{"formula": "PdNiGe₂", "sg": "P2₁/m", "case": "-3.6% axial strain along [001] at fixed cross-section", "xc": "PBEsol", "N(E) within ~0.2 eV of EF [states/eV per atom]": 0.295, "strain energy per atom [meV atom⁻¹]": 12.54, "uniaxial stress (+ tensile, − compressive) [GPa]": -7.927}
{"formula": "MnNbSe₃", "sg": "P2₁/m", "case": "at the lattice parameters of MnVSe₃", "xc": "r2SCAN+rVV10", "N(E) within ~0.2 eV of EF [states/eV per atom]": 0.478, "largest single-site spin moment (m_max) [μ_B]": 3.889}
{"formula": "Ca₂BiI", "sg": "P4/mmm", "xc": "r2SCAN", "N(E) within ~0.2 eV of EF [states/eV per atom]": 0.044, "G_Hill [GPa]": 20.43, "VRH-averaged elastic modulus E [GPa]": 50.56, "C11 [GPa]": 52.66, "C12 [GPa]": 26.05, "C13 [GPa]": 8.84}
{"formula": "RhCuO₃", "sg": "C2/m", "case": "at the lattice parameters of CoCuO₃", "xc": "PBEsol", "remark": "doubtful: the average over energy may be far from the value at the Fermi level itself, and can even change the other way", "N(E) within ~0.2 eV of EF [states/eV per atom]": 0.605}
{"formula": "C15 ZrFe₂", "sg": "Fd3̄m", "observed": "ordered moment = 1.56 μB (MgCu2 type, for Fe)", "xc": "LDA", "N(E) within ~0.2 eV of EF [states/eV per atom]": 1.022, "spin polarization near the Fermi level [%]": -16.31, "largest single-site spin moment (m_max) [μ_B]": 1.643}
{"formula": "Zr2FeAs2", "sg": "P63/mmc", "xc": "optB88-vdW+SOC", "N(E) within ~0.2 eV of EF [states/eV per atom]": 0.564}
{"formula": "Zr3Ir2Cu", "sg": "P4/mmm", "case": "on the lattice of Zr3Co2Cu", "xc": "LDA", "N(E) within ~0.2 eV of EF [states/eV per atom]": 0.730}
{"formula": "Al₂ZnN", "sg": "Cmcm", "xc": "r2SCAN", "N(E) within ~0.2 eV of EF [states/eV per atom]": 0.185}
{"formula": "LaLuCu₂O₅", "sg": "Cm", "xc": "r2SCAN", "N(E) within ~0.2 eV of EF [states/eV per atom]": 0.290}
{"formula": "Cs₂CaCu₂S₄", "sg": "C2/m", "xc": "HSE06", "N(E) within ~0.2 eV of EF [states/eV per atom]": 0.411}
{"formula": "Ga₅Au₂SnSb", "sg": "Imm2", "xc": "r2SCAN", "N(E) within ~0.2 eV of EF [states/eV per atom]": 0.401}
{"formula": "MoFe₄Au", "sg": "F4̄3m", "case": "(001) in-plane biaxial strain of +1%", "xc": "r2SCAN", "remark": "doubtful", "N(E) within ~0.2 eV of EF [states/eV per atom]": 0.741, "spin polarization near the Fermi level [%]": -26.12, "largest single-site spin moment (m_max) [μ_B]": 2.574, "strain energy per atom [meV atom⁻¹]": 1.878, "average in-plane normal stress (+ tensile, − compressive) [GPa]": 2.443}